| Crystal | Space group | Case | Functional | Remark | Substitutional energy [eV] |
|---|---|---|---|---|---|
| hexagonal Pt2B | P63/mmc | point defect Co_Pt, 1 in 16 | r2SCAN | - | 0.41 |
| B2 RuAl | - | point defect Nb_Al, 1 in 16 | HSE06 | - | -0.69 |
| ordered WSe0.5Te1.5 | - | point defect As_Te (site 1 of 3) in a sheet, 1 in 18 | r2SCAN | doubtful | 0.86 |
| CsCl-type FeSi | - | point defect In_Si, 1 in 16 | r²SCAN+SOC | - | 2.80 |
| tetragonal Ba3Au4Al4 | I-42m | point defect Sr_Ba, 1 in 9 | PET-OMat-S (machine-learned potential) | - | -0.14 |
| orthorhombic Cs5Nb2S4Cl9 | Immm | point defect Ti_Nb, 1 in 4 | r²SCAN+rVV10 | - | -0.42 |
| wolframite-type ScTaO4 | P2/c | Ga substituting for Ta, 1 in 4 | PBEsol | - | 8.56 |
| monoclinic Mg5Ag6Al | C2/m | point defect Sn_Mg (site 3 of 3), 1 in 10 | PET-OMat-S (machine-learned potential) | - | 0.54 |
| tetragonal CaMgIn | I4/mmm | point defect Cd_Mg, 1 in 10 | r²SCAN+SOC | - | -0.13 |
| MgLaAgIn | F-43m | Pb substituting for In, 1 in 8 | rVV10 | doubtful: it includes the strain energy of another functional's geometry | 0.11 |
| SnGe | R3m | Sb substituting for Sn (site 1 of 4), 1 in 16 | PBEsol | - | 0.53 |
| tetragonal MnAu4Al2 | I4/mmm | point defect Cu_Mn, 1 in 4 | WC | doubtful: it includes the strain energy of another functional's geometry | 0.04 |